According to r²SCAN, RbCeO(AsO<sub>4</sub>) (space group C2/c) has an energy spacing of the two uppermost valence bands of 0.28 eV.

At the r²SCAN level, K<sub>2</sub>CdZrO<sub>4</sub> (space group P2/m) shows an energy spacing of the two uppermost valence bands of 0.69 eV.

According to r²SCAN+rVV10, Cs4Pm3TbSe8 (space group R-3m) has an energy spacing of the two uppermost valence bands of 0.00 eV.

According to r²SCAN+rVV10, Ag2HgSnTe3S (space group Cm, no. 8) has an energy spacing of the two uppermost valence bands of 0.00 eV.

At the r²SCAN+rVV10 level, HgCdS2 (space group P-4m2) shows an energy spacing of the two uppermost valence bands of 0.00 eV.

According to r²SCAN+rVV10, La<sub>2</sub>GeI<sub>2</sub> (space group R-3m) has an energy spacing of the two uppermost valence bands of 0.00 eV.

At the r²SCAN+rVV10 level, FrLiI<sub>2</sub> (space group P4/nmm) shows an energy spacing of the two uppermost valence bands of 0.00 eV.

At the r²SCAN+rVV10 level, K<sub>3</sub>AsSe<sub>3</sub> (space group P2<sub>1</sub>3) shows an energy spacing of the two uppermost valence bands of 0.00 eV.

According to r²SCAN, NaAgCu<sub>2</sub>Cl<sub>4</sub> (space group I-42m) has an energy spacing of the two uppermost valence bands of 0.00 eV.

According to r²SCAN, RbAsF<sub>4</sub> (space group P2<sub>1</sub>) has an energy spacing of the two uppermost valence bands of 0.00 eV.

According to r²SCAN, KTlSO<sub>4</sub> (space group P2<sub>1</sub>/m) has an energy spacing of the two uppermost valence bands of 0.00 eV.

At the r²SCAN+rVV10 level, ordered Ba<sub>0.25</sub>Ca<sub>0.75</sub>Se (space group P6<sub>3</sub>/mmc) shows an energy spacing of the two uppermost valence bands of 0.11 eV.

At the r²SCAN level, high-BaSi<sub>2</sub>O<sub>5</sub> shows an energy spacing of the two uppermost valence bands of 0.00 eV.

At the r²SCAN level, type-I clathrate Si (space group Pm-3n) shows an energy spacing of the two uppermost valence bands of 0.00 eV.

At the r²SCAN level, Rb<sub>2</sub>CeO<sub>3</sub> (space group C2/m) shows an energy spacing of the two uppermost valence bands of 0.04 eV.

At the r²SCAN+rVV10 level, CuAlI<sub>2</sub>Cl<sub>2</sub> (space group C2) shows an energy spacing of the two uppermost valence bands of 0.04 eV.

According to r²SCAN+rVV10, YAg3Te3 (space group R-3) has an energy spacing of the two uppermost valence bands of 0.00 eV.

At the r²SCAN+rVV10 level, C<sub>11</sub>H<sub>21</sub>NO<sub>7</sub> (space group P2<sub>1</sub>) shows an energy spacing of the two uppermost valence bands of 0.00 eV.

According to r²SCAN, AgSnF<sub>5</sub> (space group C2/c) has an energy spacing of the two uppermost valence bands of 0.00 eV.

According to r²SCAN, K3CuO3 (space group P-1) has an energy spacing of the two uppermost valence bands of 0.05 eV.

At the r²SCAN level, K2MgWO2(PO4)2 (space group P41212) shows an energy spacing of the two uppermost valence bands of 0.00 eV.

According to r²SCAN, KZnRhF6 (space group Imma) has an energy spacing of the two uppermost valence bands of 0.02 eV.

According to r²SCAN, Mg<sub>3</sub>Si<sub>9</sub>B<sub>36</sub>C (space group R3m) has an energy spacing of the two uppermost valence bands of 0.22 eV.

At the r²SCAN level, tetragonal LaOCl (space group P4/nmm) shows an energy spacing of the two uppermost valence bands of 0.00 eV.